amorphous SiO2 surface with an OH density of 4.1 nm⁻², inhibitor layer of 1,2-ethanedithiol (bound by ethanedithiol → C2H5S2* + H*, opening a bond of the surface), 1.45 nm² cell; r2SCAN+rVV10 (remark: this method missed its lab check on layers' densities and losses; one patch of a glass that a learned potential made; sensitive to the site; the slab has a lower form; this layer may not form); reaction energy per added molecule (from 0 to 0.7 per nm²): -1.30 eV; reaction energy per added molecule (from 0.7 to 1.4 per nm²): -0.02 eV; reaction energy per added molecule (from 1.4 to 2.1 per nm²): -0.28 eV; reaction energy per added molecule (from 2.1 to 2.8 per nm²): -0.20 eV; reaction energy per added molecule (from 2.8 to 3.4 per nm²): -0.36 eV; reaction energy per added molecule (from 3.4 to 4.1 per nm²): 0.16 eV
bare (001)-oriented monoclinic HfO2 surface, ordered monolayer of the carboxylic acid C7H6O2 (R-COOH → RCOO* + H*, R = phenyl, H* on a surface anion); BEEF-vdW on rev-vdW-DF2 geometries (remark: not checked against measurements; a small difference, which magnifies errors; at one density or more, includes a rearrangement of the surface); reaction energy per added molecule (on going from 2.53 to 3.79 per nm², negative if favourable): -1.3 eV
adsorbate-free Cu(111) surface, ordered monolayer of the amine C6H7N (R-NH2 → RNH2*, R = phenyl); BEEF-vdW on rev-vdW-DF2 geometries (remark: not checked against measurements; a small difference, which magnifies errors; at one density or more, not every molecule is bonded to the surface); reaction energy per added molecule (on going from 3.64 to 4.55 per nm², negative if favourable): -0.5 eV; reaction energy per added molecule (on going from 4.55 to 5.21 per nm², negative if favourable): 0.2 eV
α-Al2O3 (surface orientation (0001), no adsorbates), ordered monolayer of the alcohol C12H26O (R-OH → RO* + H*, R = dodecyl, H* on a surface anion); BEEF-vdW on rev-vdW-DF2 geometries (remark: not checked against measurements; a small difference, which magnifies errors); reaction energy per added molecule (on going from 2.56 to 3.41 per nm², negative if favourable): -2.3 eV; reaction energy per added molecule (on going from 3.41 to 5.11 per nm², negative if favourable): -1.8 eV
adsorbate-free Ru(0001) surface, ordered monolayer of the thiol C11H25NS (R-SH → RS* + ½ H2, R = 11-aminoundecyl); r2SCAN+rVV10 on rev-vdW-DF2 geometries (remark: not checked against measurements; a small difference, which magnifies errors); reaction energy per added molecule (on going from 3.97 to 4.54 per nm², negative if favourable): -3.1 eV; reaction energy per added molecule (on going from 4.54 to 5.29 per nm², negative if favourable): -2.8 eV